r2SCAN+rVV10 predicts that ML NbOCl2 (structure type: NbOI2) (at -1% biaxial strain, uniform polarization reversal at fixed lattice, at the transition state) (remark: not checked against measurements) has a shortest Nb-O distance (Nb with 6 neighbors) of 1.85 Å, a longest Nb-O distance (Nb with 6 neighbors) of 1.98 Å, a shortest Nb-Cl distance (Nb with 6 neighbors) of 2.44 Å and a longest Nb-Cl distance (Nb with 6 neighbors) of 2.52 Å.